DFT results

We ran r2SCAN+rVV10 on lithium borocarbide [P6_3/mmc, no. 194] and found that its computed bandgap energy is 1.07 eV.

When ThMg2C2 [P-3m1, no. 164] is calculated with DD-RSH-CAM with spin-orbit coupling, the computed bandgap energy is 1.24 eV.

We ran hybrid DFT (HSE06) on KVBr6 [I-4, no. 82] and found that its computed bandgap energy is 1.21 eV.

When LiSrP [Pnma, no. 62] is calculated with hybrid DFT (HSE06), the computed bandgap energy is 1.89 eV.

When Rb3YF6 [I4/mmm, no. 139] is calculated with hybrid DFT (HSE06), the computed bandgap energy is 7.04 eV.

We ran DFT (r2SCAN) on Rb2Pb2Si4O11 [C2] and found that its computed bandgap energy is 3.73 eV.

We ran DD-r2SCANH with spin-orbit coupling on CdAlSbTe [P3m1] and found that its computed bandgap energy is 1.72 eV.

We ran hybrid DFT (HSE06) on InGeSbO6 [P4_2nm, no. 102] and found that its computed bandgap energy is 2.74 eV.

When Mg6PdCu2 [I4/mmm] is calculated with DFT (r2SCAN), the computed bandgap energy is 0.00 eV.

We ran hybrid DFT (HSE06) on KAu(IO3)4 [C2, no. 5] and found that its computed bandgap energy is 3.75 eV.

We ran DD-r2SCANH with spin-orbit coupling on Tl2CaSe2 [R-3m] and found that its computed bandgap energy is 1.58 eV.

We ran hybrid DFT (HSE06) on vacancy-ordered double perovskite rubidium hexachloropalladate [Fm-3m, no. 225] and found that its computed bandgap energy is 2.27 eV.

We ran hybrid DFT (HSE06) on Zn2HfO(PO4)2 [I4cm] and found that its computed bandgap energy is 4.83 eV.

We ran hybrid DFT (HSE06) on calcium bromide [P-3m1, no. 164] and found that its computed bandgap energy is 5.76 eV.

When Cs3SbSe4 [R3c, no. 161] is calculated with DD-r2SCANH with spin-orbit coupling, the computed bandgap energy is 3.53 eV.

When zircon-type tantalum borate is calculated with hybrid DFT (HSE06), the computed bandgap energy is 5.30 eV.